Calculated properties

Li2CuAs (P6_3/mmc, hexagonal) / r2SCAN meta-GGA / elastic constant (C11) 157 GPa / elastic constant (C12) 46.8 GPa / elastic constant (C13) 11.8 GPa / elastic constant (C33) 87.9 GPa / elastic constant (C44) 27.8 GPa
RbBCl4 (P-42_1c, tetragonal) / r2SCAN + SOC / valence spin splitting 17 meV / valence spin splitting coefficient α 0.10 eV Å / conduction spin splitting 0.00 meV